Calculated properties

| compound | space group | case | theory | remark | result |
|---|---|---|---|---|---|
| Cd5OS4 | I-4m2 | - | r2SCAN meta-GGA | - | largest linear electro-optic coefficient 1.35 pm/V; maximum n³r 18.3 pm/V; maximum n³r/ε with ε along the applied field 1.83 pm/V |
| SrAs2O6 | P63/mcm | - | r2SCAN meta-GGA | - | one-dimensional rms displacement of Sr atoms at 298 K 0.078 angstrom; one-dimensional rms displacement of As atoms at 298 K 0.062 angstrom; one-dimensional rms displacement of O atoms at 298 K 0.078 angstrom |
| TeO2 | C2/c | at T = 600 K | r2SCAN+rVV10 | - | lattice heat conductivity 3.1 W/(m K); monoisotopic lattice thermal conductivity 3.1 W/(m K); lattice thermal conductivity at a grain size of 100 nm 2.5 W/(m K); lattice contribution to the thermal diffusivity 1.2 mm²/s; CV per unit volume 2.50 MJ/(m³ K); specific-heat-weighted anharmonic phonon linewidth in percent of frequency 4.5 |
| KYB4H16 | Cmcm | - | r2SCAN meta-GGA | has imaginary modes | optical permittivity ε_opt 2.30; index of refraction (n) 1.52; optical birefringence 0.001; normal-incidence reflectance below the band gap 0.042; electronic part of the polarisability (αel) 18.2 Å³ per formula unit; maximum polar-mode LO frequency ωLO 2588 cm⁻¹ |
| yttrium ruthenium oxide (Y5Ru2O12) | C2/m | - | HSE06 hybrid DFT | - | optical permittivity ε_opt 5.27; index of refraction (n) 2.29; optical birefringence 0.693; normal-incidence reflectance below the band gap 0.154; electronic part of the polarisability (αel) 34.9 Å³ per formula unit |
| Bi2TmO4Br | P4/mmm | - | r2SCAN + SOC | - | undoped thermopower at 900 K with ∇T along a -660 μV/K; Seebeck coefficient Sc of the undoped material at 900 K -181 μV/K |
| zinc-blende BePo | F-43m | - | r2SCAN meta-GGA | - | centre of the most intense infrared absorption band 426 cm⁻¹; maximum IR mode intensity 743 km/mol; infrared intensity sum 743 km/mol; maximum polar-mode LO frequency ωLO 459 cm⁻¹ |
| barium gallium nitride (Ba3Ga2N4) | Pnna | - | r2SCAN meta-GGA | - | formation energy per atom -0.72 eV/atom |
| stumpflite (PtSb) | - | - | r2SCAN meta-GGA | - | plasma frequency along the a axis 6.5 eV; Drude plasma energy ħω_p in the c direction 6.5 eV |
| SrLa2Se4 | I-42d | at 600 K | r2SCAN+rVV10 | - | lattice contribution to the thermal conductivity parallel to a 0.99 W/(m K); phonon thermal conductivity along b 0.99 W/(m K); LTC along the c-axis 1.0 W/(m K) |
| barium strontium titanium nitride (BaSrTi2N4) | P4mm | mobile electrons | r2SCAN + SOC | The undoped crystal's own electrons and holes change the coefficient by 10 μV/K or more up to 10¹⁸ per cm³ at 900 K, and the second set's often at heavier doping and lower temperature too. Those values hang on the gap, and on giving electrons and holes the same relaxation time. r2SCAN usually makes a gap too narrow. HSE06 gives these bands a gap of 1.83 eV | thermopower at 300 K for a doping level of 1e+18 cm⁻³ -459 μV/K; thermopower at 300 K for a doping level of 1e+19 cm⁻³ -261 μV/K; thermopower at 300 K for a doping level of 1e+20 cm⁻³ -77 μV/K |
| indium vanadium oxide (InV3O9) | C2/c | mobile electrons | r2SCAN + SOC | - | thermopower at 900 K for a doping level of 1e+18 cm⁻³ -764 μV/K; thermopower at 900 K for a doping level of 1e+19 cm⁻³ -566 μV/K; thermopower at 900 K for a doping level of 1e+20 cm⁻³ -368 μV/K; thermopower at 900 K for a doping level of 1e+21 cm⁻³ -169 μV/K |
| sodium cadmium oxide (Na14Cd2O9) | P-3 | mobile electrons | HSE06 + SOC | - | thermopower at 300 K for a doping level of 1e+18 cm⁻³ -365 μV/K; thermopower at 300 K for a doping level of 1e+19 cm⁻³ -178 μV/K; thermopower at 300 K for a doping level of 1e+20 cm⁻³ -53 μV/K |
| barium nickel zirconium sulfide (Ba2NiZrS5) | Cmc2_1 | at T = 600 K | r2SCAN+rVV10 | - | lattice heat conductivity 1.0 W/(m K); monoisotopic lattice thermal conductivity 1.0 W/(m K); lattice thermal conductivity at a grain size of 100 nm 0.88 W/(m K); lattice contribution to the thermal diffusivity 0.60 mm²/s; CV per unit volume 1.66 MJ/(m³ K); specific-heat-weighted anharmonic phonon linewidth in percent of frequency 6.6 |
| Hg2As3Br | C2/c | free holes | r2SCAN + SOC | The undoped crystal's own electrons and holes change the coefficient by 10 μV/K or more up to 10¹⁸ per cm³ at 900 K, and the second set's often at heavier doping and lower temperature too. Those values hang on the gap, and on giving electrons and holes the same relaxation time. r2SCAN usually makes a gap too narrow. HSE06 gives these bands a gap of 1.45 eV | maximum power factor divided by relaxation time at 300 K 20 ×10¹⁰ W/(m K² s); maximum power factor divided by relaxation time at 600 K 43 ×10¹⁰ W/(m K² s); maximum power factor divided by relaxation time at 900 K 54 ×10¹⁰ W/(m K² s) |
| BaAu2P4 | Fddd | - | HSE06 + SOC | - | thermopower S (undoped, T = 600 K) 212 μV/K; thermopower S (undoped, T = 900 K) 177 μV/K |